DFT results

LaPt in Cmcm
functional: r²SCAN with spin–orbit coupling + Boltzmann transport
remark: the same calculation in r2SCAN missed its lab check
electron-phonon resistivity at 673 K along [100]: 49.4 μΩ cm
b-axis phonon-limited resistivity at 673 K: 75.6 μΩ cm
electron-phonon resistivity at 673 K along [001]: 36.7 μΩ cm
ρph,avg at 673 K (average over directions): 49.4 μΩ cm

Cu₂Cd Laves phase in P6₃/mmc, #194
functional: RPBE + Boltzmann transport
remark: the same calculation in r2SCAN missed its lab check
electron-phonon resistivity at 673 K along [100]: 16.0 μΩ cm
electron-phonon resistivity at 673 K along [001]: 19.2 μΩ cm
ρph,avg at 673 K (average over directions): 16.9 μΩ cm

NiAs-type IrSn
functional: r²SCAN with spin–orbit coupling + Boltzmann transport
remark: the same calculation in r2SCAN missed its lab check
electron-phonon resistivity at 673 K along [100]: 23.0 μΩ cm
electron-phonon resistivity at 673 K along [001]: 51.6 μΩ cm
ρph,avg at 673 K (average over directions): 28.3 μΩ cm

D022 Al₃V, D0_22 structure
functional: r²SCAN + Boltzmann transport
remark: this method missed its lab check
electron-phonon resistivity at 673 K along [100]: 66.5 μΩ cm
electron-phonon resistivity at 673 K along [001]: 42.0 μΩ cm
ρph,avg at 673 K (average over directions): 55.7 μΩ cm

Ti₂Rh in I4/mmm, #139
functional: PBEsol + Boltzmann transport
remark: the same calculation in r2SCAN missed its lab check
electron-phonon resistivity at 673 K along [100]: 21.2 μΩ cm
electron-phonon resistivity at 673 K along [001]: 37.9 μΩ cm
ρph,avg at 673 K (average over directions): 24.8 μΩ cm

Ni₂In₃ in P3̄m1, #164
functional: r²SCAN with spin–orbit coupling + Boltzmann transport
remark: the same calculation in r2SCAN missed its lab check
electron-phonon resistivity at 673 K along [100]: 15.1 μΩ cm
electron-phonon resistivity at 673 K along [001]: 22.5 μΩ cm
ρph,avg at 673 K (average over directions): 17.0 μΩ cm

LaPd in Cmcm, #63
functional: RPBE + Boltzmann transport
remark: the same calculation in r2SCAN missed its lab check
electron-phonon resistivity at 673 K along [100]: 50.9 μΩ cm
b-axis phonon-limited resistivity at 673 K: 63.0 μΩ cm
electron-phonon resistivity at 673 K along [001]: 36.6 μΩ cm
ρph,avg at 673 K (average over directions): 47.8 μΩ cm

NbIr in Pmma, #51
functional: PBEsol + Boltzmann transport
remark: the same calculation in r2SCAN missed its lab check; the lattice has imaginary phonons at 295 K in one or more functionals; the mean free path is too short for Boltzmann transport to be reliable
electron-phonon resistivity at 673 K along [100]: 100 μΩ cm
b-axis phonon-limited resistivity at 673 K: 62.9 μΩ cm
electron-phonon resistivity at 673 K along [001]: 56.0 μΩ cm
ρph,avg at 673 K (average over directions): 68.6 μΩ cm

hexagonal NiSb
functional: RPBE + Boltzmann transport
remark: the same calculation in r2SCAN missed its lab check
electron-phonon resistivity at 673 K along [100]: 23.5 μΩ cm
electron-phonon resistivity at 673 K along [001]: 30.5 μΩ cm
ρph,avg at 673 K (average over directions): 25.5 μΩ cm

Re3N in P-6m2
functional: r²SCAN + Boltzmann transport
remark: this method missed its lab check
electron-phonon resistivity at 673 K along [100]: 41.9 μΩ cm
electron-phonon resistivity at 673 K along [001]: 27.5 μΩ cm
ρph,avg at 673 K (average over directions): 35.7 μΩ cm

ScGe₂ in Cmcm, #63
functional: r²SCAN + Boltzmann transport
remark: this method missed its lab check
electron-phonon resistivity at 673 K along [100]: 45.1 μΩ cm
b-axis phonon-limited resistivity at 673 K: 75.9 μΩ cm
electron-phonon resistivity at 673 K along [001]: 32.0 μΩ cm
ρph,avg at 673 K (average over directions): 45.0 μΩ cm

CaPd₅ in P6/mmm, #191
functional: RPBE + Boltzmann transport
remark: the same calculation in r2SCAN missed its lab check
electron-phonon resistivity at 673 K along [100]: 53.5 μΩ cm
electron-phonon resistivity at 673 K along [001]: 41.3 μΩ cm
ρph,avg at 673 K (average over directions): 48.7 μΩ cm

Sc₃MgRu₂ in P4/mmm, #123
functional: PBEsol + Boltzmann transport
remark: the same calculation in r2SCAN missed its lab check
electron-phonon resistivity at 673 K along [100]: 33.0 μΩ cm
electron-phonon resistivity at 673 K along [001]: 23.3 μΩ cm
ρph,avg at 673 K (average over directions): 29.0 μΩ cm

Al5W in P6322
functional: PBEsol + Boltzmann transport
remark: the same calculation in r2SCAN missed its lab check
electron-phonon resistivity at 673 K along [100]: 24.7 μΩ cm
electron-phonon resistivity at 673 K along [001]: 37.5 μΩ cm
ρph,avg at 673 K (average over directions): 27.8 μΩ cm

Nb₃Be₂ in P4/mbm, #127
functional: PBEsol + Boltzmann transport
remark: the same calculation in r2SCAN missed its lab check; the mean free path is too short for Boltzmann transport to be reliable
electron-phonon resistivity at 673 K along [100]: 113 μΩ cm
electron-phonon resistivity at 673 K along [001]: 64.4 μΩ cm
ρph,avg at 673 K (average over directions): 90.1 μΩ cm

Nb₂SnC MAX phase in P6₃/mmc, #194
functional: RPBE + Boltzmann transport
remark: the same calculation in r2SCAN missed its lab check
electron-phonon resistivity at 673 K along [100]: 34.6 μΩ cm
electron-phonon resistivity at 673 K along [001]: 74.0 μΩ cm
ρph,avg at 673 K (average over directions): 42.1 μΩ cm

CaZn₅ in P6/mmm, #191
functional: PBEsol + Boltzmann transport
remark: the same calculation in r2SCAN missed its lab check
electron-phonon resistivity at 673 K along [100]: 32.5 μΩ cm
electron-phonon resistivity at 673 K along [001]: 21.9 μΩ cm
ρph,avg at 673 K (average over directions): 27.9 μΩ cm

hexagonal TaB₂
functional: PBEsol + Boltzmann transport
remark: the same calculation in r2SCAN missed its lab check
electron-phonon resistivity at 673 K along [100]: 25.0 μΩ cm
electron-phonon resistivity at 673 K along [001]: 24.1 μΩ cm
ρph,avg at 673 K (average over directions): 24.7 μΩ cm

Al₄Ca in I4/mmm, #139
functional: PBEsol + Boltzmann transport
remark: the same calculation in r2SCAN missed its lab check
electron-phonon resistivity at 673 K along [100]: 42.8 μΩ cm
electron-phonon resistivity at 673 K along [001]: 90.0 μΩ cm
ρph,avg at 673 K (average over directions): 51.8 μΩ cm

D022 Al3Ti in I4/mmm, D022 structure
functional: PBEsol + Boltzmann transport
remark: the same calculation in r2SCAN missed its lab check
electron-phonon resistivity at 673 K along [100]: 24.8 μΩ cm
electron-phonon resistivity at 673 K along [001]: 26.5 μΩ cm
ρph,avg at 673 K (average over directions): 25.4 μΩ cm

LiPd in P6̄m2, #187
functional: PBEsol + Boltzmann transport
remark: the same calculation in r2SCAN missed its lab check
electron-phonon resistivity at 673 K along [100]: 5.87 μΩ cm
electron-phonon resistivity at 673 K along [001]: 22.3 μΩ cm
ρph,avg at 673 K (average over directions): 7.79 μΩ cm